Computed values

Compound; Space group; Case; Theory; Density of electronic states g(E) within roughly 0.4 eV on either side of the Fermi level [states/eV per atom]
A15 AlMo3; Pm-3n, no. 223; Ag dopant on a Mo site (AgMo), 1 in 24; r2SCAN; 0.516
monoclinic As6CoPd; C2/m, no. 12; Ge dopant on an As site (GeAs) (site 3 of 4), 1 in 24; r2SCAN; 0.341